Calculated properties

Formula & Case & Method & Remark & Result \\
\hline
Ta substituting for Al at the Σ3 (111)[1$\bar{1}$0] symmetric tilt grain boundary in RhAl with the CsCl structure & one segregated atom for every 0.61 nm² of boundary & RPBE & not checked against measurements; the fracture surfaces are metastable & Rice-Wang strengthening energy per solute atom (positive = strengthening, negative = embrittling), solute in its most stable site on either fracture surface -0.80 eV \\
baddeleyite-type hafnium oxide & interstitial hydrogen atom next to an interstitial fluorine atom, total magnetic moment 1 μB for q = -1 and 0 μB for q = -2, metastable configuration at q = -2 & HISS + one-dimensional multiphonon theory with HSE06 coupling & one charge is never the lowest (negative U); a lower electronic state was found; the pair isn't bound at some charges; one charge would lose its carrier to a band; such values missed their lab check badly, and real capture can be far faster & σ$_n$(T = 300 K) for direct multiphonon capture of an electron at a defect of charge -1 1.7e-19 cm² \\
alpha-quartz silica & interstitial copper atom next to carbon on the silicon site, charge 0, spin 1/2, about C2 symmetry, nucleus: Cu with 2 O at 1.78 Å and 1 C at 1.91 Å, part of the defect and with the most spin & DD-PBE0 on HSE06 geometries & - & net unpaired spin inside the atomic Voronoi polyhedron 0.729 electrons \\
gallium nitride & vacancy on the nitrogen sublattice next to indium on the gallium site, net spin moment: 1 μB for charge +2, 0 μB for charge +1 & DFT (r2SCAN) & one charge would lose its carrier to a band; such values missed their lab check & effective phonon energy ħΩ in charge state +2, along the +2/+1 configuration coordinate 18 meV; Franck–Condon relaxation energy in charge state +1 after a vertical transition from charge state +2 0.69 eV; Huang–Rhys factor for lattice relaxation after the charge-state change +2 → +1, evaluated in charge state +1 25; effective phonon energy ħΩ in charge state +1, along the +2/+1 configuration coordinate 23 meV; emission FWHM at 0 K for electron capture in charge state +2 0.38 eV \\